First-principles data

Q: What does HSE give for rhodium on the germanium site in α-quartz germanium dioxide?
A: The no-phonon line energy for electron trapping by the defect in charge state +1 is 3.29 eV, the Franck–Condon shift for electron capture at charge +1 is 1.29 eV, the average phonon energy for electron capture in charge state +1 is 85 meV, the classical CC-diagram barrier to nonradiative electron trapping by a defect of charge +1 is 0.77 eV, the vertical emission energy for radiative electron capture by the +1 state is 2.00 eV and the full width at half maximum of the emission band at 300 K for electron capture at charge +1 is 0.81 eV.

Task: estimate the ωB97M-V/SMD//B3LYP-D4 result for the hydrolysis of the Ge-Ge bond in Ge(OH)₂F-GeH₃ (a cluster model of germanium) in aqueous solution (associative pathway in pure water, 3 extra explicit H2O) (remark: this method missed its lab check; in ωB97M-V/SMD it lies below a neighboring minimum, so is no barrier from that side).
Answer: TS3 free energy referenced to the free reactants (H transfer, 25 °C) 158.3 kJ mol⁻¹

Task: estimate the r2SCAN on HSE06 geometries result for magnesium on the hafnium site neighboring titanium on the hafnium site in ferroelectric orthorhombic hafnium oxide (charge -1, spin 1/2, about C1 symmetry, nucleus: O with 3 Hf at 2.03 to 2.22 Å, 2.58 Å from the atom with the most spin) (remark: this charge is never the stable one; the electron may be partly the host's own).
Answer: electric quadrupole interaction constant eQV_zz/h of O-17 1.95 MHz and ∫(ρ↑ − ρ↓) dV over the atom's Voronoi cell 0.090 electrons

Q: What does optB88-vdW on rev-vdW-DF2 geometries give for an ordered monolayer of the thiol C6HF5S (R-SH → RS* + ½ H2, R = pentafluorophenyl) on adsorbate-free Mo(110) surface (surface density 3.58 molecules per nm², 2 in each cell) (remark: not checked against measurements; noisy by about 0.05 eV)?
A: The substrate work function before coating is 4.86 eV.

Q: What does r2SCAN+rVV10 give for the reaction CH3* + H* → CH4(g) (recombinative desorption) at an adatom and the nearest rest atom (Ge-CH3 and Sn-H) on otherwise clean Ge(111)-2x2 adatom structure (cell cross-section 1.66 nm² parallel to the surface) (remark: this method missed its lab check on barriers)?
A: The activation energy is 2.12 eV and the energy barrier of the reverse surface reaction, from adsorbed products is 2.35 eV.

Q: What does r2SCAN with half a core hole give for an O atom (neighbours Ga at 1.95 Å (which has 6 O), Ga at 1.96 Å (5 O), In at 2.14 Å (6 O), Ga at 2.27 Å (5 O)) in amorphous oxide of In and Ga in the atomic ratio 2:1 (undefected host, quenched structure no. 2, broadening width 1 eV, energies corrected to reproduce the experimental peak in ZnO) (remark: not checked against measurements; a learned potential made the glass)?
A: The O K-edge XANES peak height (absolute cross section, peak 1 of 3) is 0.68 Mb, the O K-edge absorption cross section at the 2nd of 3 peaks is 1.04 Mb and the O K-edge absorption cross section at the 3rd of 3 peaks is 1.12 Mb.

Task: estimate the binary-encounter-Bethe (BEB) theory on G0W0 levels//ωB97X-D3(BJ) result for gaseous MoF5(NHtBu) (name: (tert-butylamido)pentafluoromolybdenum) (remark: not checked against measurements).
Answer: total ionization cross section at an incident electron energy of 100 eV 22.9 Å², total ionization cross section at an incident electron energy of 200 eV 19.7 Å², total ionization cross section at an incident electron energy of 500 eV 12.4 Å² and total ionization cross section at an incident electron energy of 1000 eV 7.73 Å²

Task: estimate the HISS result for interstitial H near the interface of amorphous Al2O3 on SnO(001) (0.0 Å into SnO from interface 1, bonded to 1 O in charge state +1 and to 1 Sn in charge state -1) (remark: one site in one model; a metastable level in HSE06; includes a wider rearrangement of the stack; the H stays a proton, with its electrons on the stack's own atoms; the same calculation in HSE06 missed its lab check).
Answer: thermodynamic charge transition level ε(0/-1) referenced to the SnO valence band maximum 0.04 eV

Task: estimate the ωB97X-D3(BJ) result for the gas-phase oxidative addition of SiHCl₃ to Ni(CO)₃ to form NiH(SiCl₃)(CO)₃ (remark: the bond is only partly broken in the product).
Answer: reaction entropy change ΔS at 298 K and a pressure of 1 bar -162.4 J/(mol K) and ΔZPE of reaction 3.1 kJ mol⁻¹

Q: What does r2SCAN ΔSCF on r2SCAN+rVV10 geometries give for a C atom (in C2H6N; bonded to 3 H and N) of reacted SiMe2(NMe2)2 (split into C4H10NSi (on Ti), 2 × H (on Ti) and C2H6N (on Ti)) on bare Ti(0001) slab (surface coverage 0.84 nm⁻²) (remark: its lab check passed, but had no case like this; other products may be lower)?
A: The C 1s binding energy (referenced to the Fermi level, calibrated to one measured line) is 285.67 eV.

Task: estimate the RPBE result for Ta solute atom at a CSL interface of Cu(111) and Ti(0001) (A = 0.66 nm² per solute, coincidence lattice of 4:3 surface meshes, azimuthal rotation 30°, Ti strained by -0.6% and -0.6%) (remark: not checked against measurements; an idealized interface, with no sites tried inside the Ti).
Answer: E_seg,min (from a bulk Cu substitutional site, negative if bound) -0.38 eV

Task: estimate the r2SCAN+rVV10 result for a loss peak (mostly the Si-O stretch of O bonded to Mo and Si) in the infrared difference spectrum (after less before, reacting groups only, field normal to the surface, 20 cm-1 line width) of the step O-Mo(NMe2)3* → O-MoH(NMe2)2* + MeN=CH2 (earlier: Mo(NMe2)4 binds at O-H and loses NMe2 as HNMe2) on SiO₂(101) (α-cristobalite, 4.9 single silanols/nm²) (cell covering 1.6 square nanometres) (remark: such values missed their lab check in r2SCAN+rVV10; the product may have lower forms).
Answer: ω_harm 1058 cm-1

Task: estimate the LAK on r2SCAN geometries result for an O atom (bonded to 4 In; 3.56 Å from the defect) (the lower in coupling of 2 such) at an O vacancy (charge 0; the missing O was bonded to 2 In and 1 Ga; nearest metals In at 1.9 Å, In at 2.1 Å, Ga at 2.1 Å, In at 3.4 Å and In at 3.5 Å) in amorphous oxide of In and Ga in the atomic ratio 3:1 (remark: such values missed their lab check; a learned potential made the glass; it may ionize in a larger cell).
Answer: ¹⁷O quadrupole coupling constant (C_Q) -2.27 MHz

Q: What does r2SCAN + Landauer transport give for the (40-41) TB in WC-structured WC (remark: this method missed its lab check on pure metals' clean boundaries; a lower structure may exist)?
A: The Sharvin-corrected specific resistance is 11.3 fΩ m², the mean electron reflection probability is 75.4 % and the conductance per area from the Landauer formula is 0.06657 ×10¹⁵ S/m².

Q: What does rev-vdW-DF2 give for an ordered monolayer of the sulfonic acid C10H5F17O3S (R-SO3H → RSO3* + ½ H2, R = 1H,1H,2H,2H-perfluorodecyl) on bare (110)-oriented RuAl surface (surface density 2.66 molecules per nm², 1 in each cell) (remark: not checked against measurements; r2SCAN+rVV10's magnetism here may be an artefact)?
A: The SAM formation energy per molecule vs the unfunctionalized surface and gas-phase precursor (negative if exothermic) is -2.31 eV, the area-normalised energy of reaction between the uncoated substrate and the vapour (negative when exothermic) is -6.1 eV/nm² and the substrate work function before coating is 4.94 eV.

Q: What does r2SCAN on HSE06 geometries give for boron on the aluminum site neighboring scandium on the aluminum site in wurtzite aluminum nitride (P6₃mc) (charge -1, spin 1/2, about C1 symmetry, nucleus: Al with 4 N at 1.88 to 1.90 Å, 5.31 Å from the atom with the most spin)?
A: The ∫(ρ↑ − ρ↓) dV over the atom's Voronoi cell is 0.014 electrons.

Q: What does r2SCAN on HSE06 geometries give for arsenic on the nitrogen site neighboring an interstitial hydrogen atom in wurtzite gallium nitride (charge 0, spin 1/2, about Cs symmetry, nucleus: N with 4 Ga at 1.93 to 1.95 Å, 4.75 Å from the atom with the most spin, mean of 2 alike) (remark: this charge is never the stable one; in a test radical the isotropic part was over 25% off the all-electron value)?
A: The ¹⁴N isotropic hyperfine coupling constant is 6.62 MHz and the ¹⁴N dipolar HFCC A_dip (A∥ = A_iso + 2A_dip) is 0.45 MHz.

Task: estimate the PBEsol on HSE06 geometries result for fluorine on the oxygen site neighboring antisite silicon on the hafnium sublattice in hafnon (hafnium silicate) (charge +2, spin 1/2, about C1 symmetry, nucleus: F with 1 Si at 1.64 Å and 1 Hf at 2.47 Å, part of the defect, 2.82 Å from the atom with the most spin).
Answer: ∫(ρ↑ − ρ↓) dV over the atom's Voronoi cell -0.001 electrons

Task: estimate the RPBE//rev-vdW-DF2 result for the reaction Ru(cymene)(tmm)* + O* → Ru(tmm)* + cyclo[C(CH(CH3)2)CH(O)CHC(CH3)CHCH]* on Ru(0001) precovered with 7.5 O per nm² (1.59 nm² cell, cymene: p-cymene, tmm: trimethylenemethane) (remark: only an estimate, as no saddle converged).
Answer: transition-state energy relative to the separately adsorbed reactants 3.72 eV

Task: estimate the ωB97M-V//ωB97X-D3(BJ) result for gaseous Te(NHMe)(NEtMe) (name: (ethylmethylamido)(methylamido)tellurium) (remark: not checked against measurements; the ion is at best metastable).
Answer: first adiabatic ionization energy 7.09 eV

Task: estimate the rev-vdW-DF2 result for the band of the Si-N stretch of NH2 bonded to Si (mixed with the motion of the slab's own bonds; rock of NH2 bonded to Si; 8 modes per cell) at the reacting site after the step N-H* + MoCl5 → N-MoCl4* + HCl on β-Si₃N₄(0001) with 6.0 NH₂/nm² and 6.0 NH/nm² (cell covering 1.5 square nanometres) (remark: not checked against measurements; other bonds also changed, which the equation doesn't show; the product may have lower forms).
Answer: absolute IR intensity A per cell (E-field perpendicular to the surface) 67 km/mol

Task: estimate the r2SCAN+rVV10 result for EtSH adsorbed on amorphous Ta2O5 with 4.7 OH per nm² (coverage 0.79 per nm², intact) (remark: not checked against measurements; one small patch, and a learned potential made the glass; the surface is metastable, as it has a lower form).
Answer: adsorption energy E_ads (negative = exothermic) -0.91 eV

Q: What does r2SCAN+rVV10 give for AlEt3 adsorbed on bare Cu(100) (coverage 0.99 per nm², intact)?
A: The deformation energy of the surface is 0.16 eV, the E(adsorbate in adsorbed geometry) − E(relaxed free adsorbate) is 1.42 eV, the ΔE_int of the deformed adsorbate and slab is -3.34 eV and the nonlocal vdW term of the adsorption energy is -0.74 eV.

Task: estimate the RPBE//rev-vdW-DF2 result for the reaction 4 Ti(CH3)Cl3(g) + 3/2 (CH3)2NNH2(g) → TiN(s) + 3 TiCl4(g) + 1/2 HN(CH3)2(g) + CH3NCH2(g) + 2 CH3(g) + 2 CH4(g) + 1/2 NH3(g) (remark: this method missed its lab check, putting depositions too far uphill).
Answer: E_elec(products) − E_elec(reactants) -1.66 eV, ΔrG at 200 °C, pi = 1 bar for every gas -3.83 eV, ΔrG at 300 °C, pi = 1 bar for every gas -4.22 eV and ΔrG at 400 °C, pi = 1 bar for every gas -4.61 eV